DFT results

boron monophosphide (space group P-6m2), -2% biaxial strain in the (0001) plane
functional: GFN1-xTB (tight binding)
orientationally averaged effective hole mass (harmonic average): 0.281 m₀
strain energy per atom: 24.21 meV atom⁻¹
mean in-plane stress σ∥ (positive = tensile): -12.86 GPa

Li4ZrTiSi2O10 (space group P4mm), +2.4% biaxial strain in the (001) plane
functional: LAK
orientationally averaged effective hole mass (harmonic average): 1.586 m₀
strain energy per atom: 7.646 meV atom⁻¹
mean in-plane stress σ∥ (positive = tensile): 5.003 GPa

Ca2WMoO8 (space group C2), -3.6% uniaxial strain along [010]
functional: PBE
orientationally averaged effective hole mass (harmonic average): 3.362 m₀
strain energy per atom: 2.257 meV atom⁻¹
uniaxial stress σ (positive in tension): -1.174 GPa

Mg2GeSiN4 (space group Pc)
functional: PBEsol
orientationally averaged effective hole mass (harmonic average): 1.661 m₀

ZrGeSi2O8 (space group P3), at 2 GPa
functional: PBE
remark: doubtful
orientationally averaged effective hole mass (harmonic average): 2.722 m₀

LuGa2AlO6 (space group R3)
functional: PBE
orientationally averaged effective hole mass (harmonic average): 2.019 m₀

ZrWO5 (space group I4mm)
functional: LAK
remark: doubtful
orientationally averaged effective hole mass (harmonic average): 1.610 m₀

Ge2Sb2S2Te3 (space group Cm)
functional: r2SCAN
orientationally averaged effective hole mass (harmonic average): 0.177 m₀

ScPb2SbO6 (space group P4/mmm), -3% uniaxial strain along [110]
functional: PBEsol
orientationally averaged effective hole mass (harmonic average): 0.499 m₀
uniaxial stress σ (positive in tension): -8.528 GPa

SnGeSe2 (space group Pmc21), -0.5% biaxial strain in the (001) plane
functional: rev-vdW-DF2
orientationally averaged effective hole mass (harmonic average): 0.338 m₀
strain energy per atom: 0.411 meV atom⁻¹
mean in-plane stress σ∥ (positive = tensile): -0.434 GPa

NaAgCl2 (space group P4/mmm)
functional: PBE
orientationally averaged effective hole mass (harmonic average): 0.737 m₀
modulus of rigidity (Hill average): 11.28 GPa
E_VRH: 30.37 GPa
elastic stiffness c11: 46.88 GPa
elastic stiffness c12: 27.61 GPa

Cd2HgZn3Te6 (space group P3m1)
functional: PBE+D3(BJ)
orientationally averaged effective hole mass (harmonic average): 0.155 m₀

SrCaZr2O6 (space group P4/mmm)
functional: PBEsol
remark: doubtful
orientationally averaged effective hole mass (harmonic average): 1.270 m₀

ZrPtS4 (space group P2/m), -3% uniaxial strain along [010]
functional: PBEsol
remark: doubtful
orientationally averaged effective hole mass (harmonic average): 0.545 m₀

Sc2In3Al2N7 (space group R3m), +1.5% uniaxial strain along [0001], other dimensions held
functional: r2SCAN
orientationally averaged effective hole mass (harmonic average): 0.607 m₀
strain energy per atom: 3.184 meV atom⁻¹
uniaxial stress σ (positive in tension): 6.551 GPa

CuGaI4 (space group I-4), +1.5% biaxial strain in the (001) plane
functional: LDA
orientationally averaged effective hole mass (harmonic average): 0.738 m₀